Simulation summary

| Compound | Space group | Case | Method | Remark | Result |
|---|---|---|---|---|---|
| SiC | F-43m | substitutional N on the Si site at the (111) intrinsic stacking fault, charge q = +1, vs. the same site in the bulk on the polar fault's lower-energy side | HSE06 on r²SCAN geometries (VASP) | not checked against measurements; uncertain by about 0.01 eV from the potential step across the fault | site energy (0.3 Å from the fault's middle towards the cation face, in hexagonal stacking) 0.133 eV; site energy (2.2 Å from the fault's middle towards the anion face, in hexagonal stacking) 0.282 eV; site energy (2.8 Å from the fault's middle towards the cation face, in cubic stacking) -0.006 eV |
| Rh2As | Fm-3m | r²SCAN geometry | LAK | - | product ρλ of resistivity and mean free path (constant mean free path) 10.3 ×10⁻¹⁶ Ω m² |
| orthorhombic SiP | - | - | optB88-vdW//rev-vdW-DF2 | not checked against measurements | harmonic free energy of formation at 200 °C (from solid Si and black phosphorus) -0.149 eV/atom; harmonic free energy of formation at 300 °C (from solid Si and black phosphorus) -0.148 eV/atom; harmonic free energy of formation at 400 °C (from solid Si and black phosphorus) -0.147 eV/atom |
| NaTl-type ZnLi | Fd-3m | r²SCAN geometry | PBEsol | - | ballistic conductance per area (across the (001) plane) 0.892 ×10¹⁵ S/m²; ballistic conductance per area (across the (110) plane) 0.866 ×10¹⁵ S/m²; ballistic conductance per area (across the (111) plane) 0.893 ×10¹⁵ S/m² |
| monoclinic ZrO2 (P21/c) alloyed with Ge at 18.8% of the metal sites | - | zero stress, one Zr26Ge6O64 special quasirandom structure (SQS) | LDA | not checked against measurements; the monoclinic phase is strongly distorted | shortest edge of the pseudocubic cell 5.032 Å; middle edge of the pseudocubic cell 5.037 Å; longest edge of the pseudocubic cell 5.306 Å |
| Si dangling bond (backed by two Si and one O) near the interface of SiO2 on Si(001) (model 3) | - | 0.7 Å into the Si from interface 2, total charge +1, reaction: Si-H → bare Si + H in a nearby bond | HISS | one path at one site in one model; the same calculation in HSE06 missed its lab check | energy of the transition state relative to the neutral passivated site alone and a hole at the valence edge of Si 2.36 eV; energy of the final state relative to the neutral passivated site alone and a hole at the valence edge of Si 1.50 eV |
| amorphous In-Ga-Zn oxide (In:Ga:Zn = 3:1:1) | - | In atom (neighbours O at 2.09, 2.16, 2.19 and 2.32 Å; nearest metal Zn at 3.16 Å; 2.14 Å from the defect) with the most spin in its sphere at an O vacancy (charge +1; the missing O was bonded to 1 In and 3 Zn; nearest metals In at 2.1 Å, Zn at 2.2 Å, Zn at 2.5 Å, Zn at 2.7 Å and Zn at 3.3 Å) | r2SCAN | not checked against measurements; a learned potential made the glass; it may ionize in a larger cell; this method's Ga and In couplings were 30 to 70% too small in two measured radicals; the isotropic part lacks core polarization; this form is never the stable one in HSE06 | isotropic ¹¹⁵In hyperfine coupling 3766 MHz; principal ¹¹⁵In hyperfine value (smallest in size) 3718 MHz; principal ¹¹⁵In hyperfine value (middle in size) 3724 MHz; principal ¹¹⁵In hyperfine value (largest in size) 3857 MHz |
| Ge-alloyed polar Pca2₁ ZrO2 with Ge on 3.12% of cation sites | - | zero pressure, single Zr31GeO64 SQS realization, uniform (no nucleation or domain walls) switching through the tetragonal phase | HSE06 on r²SCAN+rVV10 geometries | - | calculated band gap (at the transition state) 5.7 eV |
| SnO2 (anatase) | - | stress-free, space group I41/amd, the ideal anatase cell's axes a ≤ b, single domain at 0 K and fixed strain | PBEsol | the same calculation in r2SCAN+rVV10 missed its lab check | static permittivity along a 10.3; static permittivity along b 10.3; static permittivity along c 8.61 |
| Cu | Fm-3m | free-standing (111) slab, 0.62 nm thick,, 3-atomic-layer slab, ordered N adsorption on the top side at a coverage of 9 × 10¹⁴ atoms/cm² | PBEsol on rescaled r²SCAN geometries | this method missed its lab check on elements' work functions | work function (mean of the top and bottom faces) 5.67 eV |
| gaseous ScCl2(NCO) | - | name: dichloro(isocyanato)scandium | ωB97M-V//ωB97X-D3(BJ) | - | change in the cation's energy on relaxing from the neutral's geometry -0.45 eV; change in the anion's energy on relaxing from the neutral's geometry -0.32 eV |
| amorphous In-Ga-Zn oxide (In:Ga:Zn = 1:4:1) | - | metal with a share of the trapped electrons at interstitial H (charge -1; with two electrons trapped on metals) | r²SCAN ΔSCF | not checked against measurements; a learned potential made the glass; some sites may ionize in a larger cell; most sites include a lasting rearrangement of the glass; most sites are probably less stable than at charge +1 | scatter (1σ) of the core-level In 3d binding-energy shift (over 9 sites where that is In) 0.29 eV |
| interfacial Co in the Rh(111)/Si3N4(0001) coincidence interface (beta polymorph of Si3N4) | - | solute at its lowest-energy site, one per 1.56 nm², with Si3N4 strained 2% and 2% to fit a 25:3 surface-cell match at 30° rotation | r2SCAN | an idealized interface, with no sites tried inside the Si3N4 | shortest Co-Rh distance from the solute 2.64 Å; Bader charge of the Co solute 0.53 e; Hirshfeld magnetic moment of the Co solute 2.20 μB; Voronoi volume of the Co solute 13.4 Å³ |
| C | Fd-3m | F substitutional, charge -2, spin 1/2, about Cs symmetry, nucleus: C with 4 C at 1.46 to 1.55 Å, 1.46 Å from the atom with the most spin | DD-PBE0 on HSE06 geometries | - | isotropic ¹³C hyperfine coupling a -23.2 MHz; axial ¹³C hyperfine coupling b (A∥ = a + 2b) 1.02 MHz; net spin on the atom (in its Voronoi cell) -0.005 electrons |
| O-precovered Rh(111) (6.0 O per nm²) with adsorbed CCHCHC | - | periodic surface cell of 1.01 square nanometres | rev-vdW-DF2 | this method missed its lab check on clean surfaces | formation energy (against CH4(g) and H2(g)) 4.85 eV; change in adsorption energy from the clean surface (positive if weaker) 0.88 eV |
| a Ge dangling bond (backed by two Si and one Ge) near the interface of SiO2 on relaxed Si0.5Ge0.5(001) | - | 0.9 Å into the Si0.5Ge0.5 from interface 1, total charge 0, reaction: Ge• + H2 → Ge-H + H | r2SCAN | one path at one site in one model; the released atom ends up bonded, not free; the same calculation in HSE06 missed its lab check | energy of the initial state relative to the neutral dangling bond alone and H2 in the gas 0.00 eV; energy of the transition state relative to the neutral dangling bond alone and H2 in the gas 1.37 eV; energy of the final state relative to the neutral dangling bond alone and H2 in the gas 0.17 eV; reaction energy from separated reactants to separated products 1.37 eV |
| Cl on O's site in a stack of amorphous HfO2 between W(110) electrodes with 6.2 more O per nm² | - | d = 1.6 Å from the electrode's outermost plane, interface 1, 1 Hf + 2 W coordination, 8.8×10¹³ cm^-2 | LAK | one site in one model | number of Bader electrons that the electrode gains from the defect 0.59; Bader charge of the Cl atom -0.75 e |
| amorphous SiOC (9 at.% C, no H, modeled as Si42C10O64) | - | one Kr atom, most stable location in one simulation box, center-to-nearest-atom distance in undisturbed glass: 3.48 Å, shortest contact: Kr···O 3.49 Å | r²SCAN+rVV10 | not checked against measurements; the glass is a bond-switching model | solution energy (from the free gas, negative if bound) -0.36 eV; zero-point correction to the solution energy 0.01 eV |
| dissociation of adsorbed CH3NCH2 into adsorbed CH3NCH and H on the Co/Si-terminated CoSi(100) surface | - | - | r²SCAN+rVV10//rev-vdW-DF2 | not checked against measurements; the slab's lower magnetic state isn't used | reaction energy (each species adsorbed separately) 0.37 eV |
| CHCCHCC* → CHCCH* + C2* on Mo(110) | - | - | RPBE//rev-vdW-DF2 | the barrier may be too low, as DFT didn't follow the whole path | activation barrier from the adsorbed reactant 1.02 eV |
| reaction Ru(Me-amd)2(CO)* → Ru(Me-amd)(CO)* + Me-amd* on Ru(10-15) | - | Me-amd: N,N'-dimethylacetamidinate | harmonic transition-state theory on optB88-vdW//rev-vdW-DF2 | the same calculation in rev-vdW-DF2 missed its lab check on barriers; the barrier may be too low, as DFT didn't follow the whole path | log10 of the forward rate constant in s⁻¹ (200 °C) 12.6; log10 of the forward rate constant in s⁻¹ (300 °C) 12.7; log10 of the forward rate constant in s⁻¹ (400 °C) 12.7; log10 of the backward rate constant in s⁻¹ (300 °C, per site at unit coverages) 6.3 |
| V_O in a-InGaZnO4 | - | - | HSE06 (relaxed in HSE06) | a learned potential made the glass; not checked against measurements | standard deviation over samples of the long-range migration barrier from the deepest site (charge +2) 0.13 eV |
| gas-phase dissociative electron attachment e⁻ + LaCl2(OiPr) → LaCl2⁻ + OiPr | - | - | B2GP-PLYP-D3(BJ)//ωB97X-D3(BJ) | not checked against measurements | thermochemical threshold energy at 0 K 3.79 eV |
| aqueous cleavage of the Sn-O bond of Sn(OH)3-OGa(OH)2(H2O) (a cluster model of an oxide of In, Ga, Zn or Sn, such as IGZO or ITO) by F⁻ | - | 3 additional explicit water molecules, 1 M etchant, pathway in which the metal first binds the incoming group | PBE0-D3(BJ)/SMD//B3LYP-D4 | this method missed its lab check; the change with temperature is unreliable; the metal has fewer neighbors than in many solids, so may react far more easily than its film; the metal may hold too few waters; ωB97M-V's barriers on metals are below measured ones; forms with a further bridge, which can be much lower, were left out | log10 of the Eyring rate per bond in s⁻¹ (80 °C, 1 mol/L of etchant) 6.3 |
| amorphous In-Zn oxide (In:Zn = 5:1) | - | O atom (bonded to 3 In and 1 Zn at 2.05 to 2.28 Å), defect-free, quenched sample 1 | r²SCAN with semicore states | such values missed their lab check; a learned potential made the glass | quadrupole coupling C_Q of ¹⁷O -2.96 MHz |
| Si | - | complex of an Au substitutional and the O interstitial, charge +1, Cs symmetry, local vibrational mode: the highest of 2, an asymmetric Si-O-Si stretch | r2SCAN | - | harmonic wavenumber 1073 cm-1; harmonic wavenumber (64-site cell, one k-point) 1073 cm-1; harmonic wavenumber (¹⁸O in place of ¹⁶O at the defect's O) 1024 cm-1 |
| H-covered Ge(110) | - | reaction GeH4(g) + H* → GeH3* + H2(g) (exchange with a surface group; the molecule's Ge atom gives one of its own H atoms to the leaving group, and takes the surface's) at a surface Ge atom, 1.36 nm² cell | r²SCAN+rVV10 | - | length of the new Ge-Ge bond in the product 2.43 Å; length of the new Ge-H bond in the product 1.52 Å |
| gas-phase reaction B(NHtBu)3 → B(NH2)(NHtBu)2 + Me2C=CH2 | - | - | CCSD(T)//PBE0-D3(BJ) | not checked against measurements | reaction enthalpy at 298 K 57.0 kJ/mol |
| the aqueous cleavage of the Si-Si bond of SiHF-Si on an edge of a ten-atom cage cut from silicon and capped with H, as on a (100) face (a cluster model of silicon) by HF2⁻ | - | 3 further explicit waters, etchant at 1 mol/L, an alternative to the lowest path found, associative path | PBE0-D3(BJ)/SMD//B3LYP-D4 | this method missed its lab check; rough, as a constrained structure stands in for a saddle | Gibbs energy barrier at 25 °C (largest rise from the reactants or any minimum reached first) 75.0 kJ/mol |
| polar orthorhombic (Pca21) Hf0.5Zr0.5O2 | - | (001) film at +2% biaxial strain, one quasi-random Hf16Zr16O64 cell, uniform polarization reversal through the tetragonal structure | r²SCAN+rVV10 | not checked against measurements; the tetragonal structure is no minimum here, so the path may pass by others | switching barrier 61.0 meV per formula unit; spontaneous polarization (half the charge switched along c) 46.0 μC/cm² |
| amorphous indium gallium zinc oxide (In:Ga:Zn = 1:2:1 in atomic ratio) with interstitial hydrogen | - | net charge +1, hydroxide with Zn–O = 1.94 and 2.23 Å, Ga–O = 1.96 Å, shortest noncovalent H···O distance 1.85 Å | r2SCAN | a learned potential made the glass; this method's wavenumbers just missed their lab check | harmonic O-H stretch wavenumber 3484 cm-1; O-H bond length 0.978 Å; Bader charge of H 0.60 e |
| amorphous In-Ga-Zn oxide (In:Ga:Zn = 2:3:1) | - | In atom (neighbours O at 2.10, 2.11, 2.13, 2.15, 2.26 and 2.29 Å; nearest metal Zn at 2.81 Å; 4.74 Å from the defect) at an O vacancy (charge +1; the missing O was bonded to 1 In, 1 Ga and 2 Zn; nearest metals Zn at 1.9 Å, Zn at 1.9 Å, Ga at 2.0 Å, In at 2.4 Å and In at 3.3 Å) | HSE06 on r²SCAN geometries | a learned potential made the glass; the structure isn't a minimum in HSE06; this form is never the stable one in HSE06 | net s spin on the atom (in its PAW sphere) 0.002 electrons; net p spin on the atom (in its PAW sphere) 0.001 electrons; net d spin on the atom (in its PAW sphere) 0.001 electrons |